Calculated properties

When (111) cleavage with Ag replacing Rh atoms at the fracture plane in Rh [Fm-3m, No. 225] (Ag coverage 4.0 atoms nm⁻² or 1 per 4 primitive 1×1 cells, no net cell charge, cleavage through a 2.19 Å interlayer gap) is calculated with r2SCAN+rVV10 on r2SCAN geometries (remark: not checked against measurements; r2SCAN probably overstates the clean faces' magnetism), the relaxed work of separation W_sep (both surfaces combined) is 4.66 J/m^2. When (100) cleavage of NiSi [Pnma, No. 62] (MnP prototype, lattice parameters b < a < c, cut across a 0.73 Å interplanar gap, each side ending in Si) is calculated with RPBE on rescaled r2SCAN geometries (remark: not checked against measurements; may depend on the slab's thickness), the relaxed work of separation W_sep in the 1×1 surface cell (both surfaces combined) is 3.81 J/m^2. We ran r2SCAN+rVV10 on r2SCAN geometries on (111) cleavage with Bi replacing Cu atoms at the fracture plane in Cu [Fm-3m, No. 225] (Bi coverage 6.03 atoms nm⁻² or 1 per 3 primitive 1×1 cells, no net cell charge, cleavage through a 2.06 Å interlayer gap) (remark: not checked against measurements; the guests by themselves already part the crystal) and found that its relaxed work of separation W_sep (both surfaces combined) is 1.436 J/m^2. When (110) cleavage of BN [F-43m, No. 216] (cleavage plane with 1.28 Å layer spacing, identical B,N terminations, 2.55 × 7.22 Å reconstructed surface cell) is calculated with r2SCAN+rVV10 on r2SCAN geometries (remark: not checked against measurements), the relaxed work of separation W_sep for the lowest-energy structure found with r2SCAN (both surfaces combined) is 6.28 J/m^2. When cleavage on the (100) plane of TaP [I41md] (NbAs-type structure, a cut that shares one atomic plane's atoms between the two sides, with Ta and P outermost on both sides) is calculated with PBEsol on rescaled r2SCAN geometries (remark: not checked against measurements; may be of another magnetic state; the clean faces are a reconstruction, which may need heat to form), the relaxed work of separation W_sep in the 1×1 surface cell (both surfaces combined) is 5.43 J/m^2. We ran RPBE on rescaled r2SCAN geometries on (0001) cleavage with Rh replacing Ru atoms at the fracture plane in Ru [P6₃/mmc, No. 194] (Rh coverage 3.95 atoms nm⁻² or 1 per 4 primitive 1×1 cells, no net cell charge, cleavage through a 2.13 Å interlayer gap) (remark: not checked against measurements) and found that its relaxed work of separation W_sep (both surfaces combined) is 4.65 J/m^2. We ran RPBE on rescaled r2SCAN geometries on (001) cleavage of IrSi [Pnma, No. 62] (MnP-type structure, axes b < a < c, with a stepped cut in a cell of 5.54 × 6.50 Å) (remark: not checked against measurements; may be of another magnetic state) and found that its relaxed work of separation W_sep for the lowest-energy structure found with r2SCAN (both surfaces combined) is 3.55 J/m^2. We ran r²SCAN on (10-10) cleavage of Os [P6₃/mmc, No. 194] (fracture between adjacent planes of atoms initially 1.58 Å apart) (remark: not checked against measurements; r2SCAN probably overstates the clean faces' magnetism) and found that its relaxed work of separation W_sep in the 1×1 surface cell (both surfaces combined) is 7.34 J/m^2, its unrelaxed cleavage energy (total for both faces) is 7.67 J/m^2, its critical cleavage stress σ_c for rigid separation is 55.5 GPa, its displacement jump at peak traction is 0.56 angstrom and its unrelaxed work of separation per bond broken is 0.94 eV. We ran RPBE on rescaled r2SCAN geometries on (111) cleavage of Ni₃Si [Pm-3m, No. 221] (L12, cleavage-plane spacing 2.00 Å, symmetric Ni/Si mixed termination) (remark: not checked against measurements; may be of another magnetic state) and found that its relaxed work of separation W_sep in the 1×1 surface cell (both surfaces combined) is 3.42 J/m^2, its unrelaxed cleavage energy (total for both faces) is 3.44 J/m^2 and its critical stress σ_c for rigid cleavage, estimated at the r²SCAN peak-stress opening is 27.5 GPa. When (111) cleavage of SrF₂ [Fm-3m, No. 225] (CaF2 prototype, two F-terminated surfaces, initial interplanar distance 1.67 Å at the cleavage plane) is calculated with HSE06 on r2SCAN geometries (remark: not checked against measurements), the relaxed work of separation W_sep in the 1×1 surface cell (both surfaces combined) is 0.723 J/m^2. We ran r2SCAN+rVV10 on r2SCAN geometries on cleavage on the (100) plane of FeAl [Pm-3m] (cut between atomic planes 1.42 Å apart, with Fe outermost on one side and Al on the other, reconstructed in a cell of 5.68 × 5.68 Å) (remark: not checked against measurements) and found that its relaxed work of separation W_sep for the lowest-energy structure found with r2SCAN (both surfaces combined) is 6.11 J/m^2. When (001) cleavage of TiO₂ [P4₂/mnm, No. 136] (rutile-type, stepped cut in a 4.60 × 9.19 Å cell) is calculated with HSE06 on r2SCAN geometries (remark: not checked against measurements; may depend on the slab's thickness), the relaxed work of separation W_sep for the lowest-energy structure found with r2SCAN (both surfaces combined) is 2.74 J/m^2.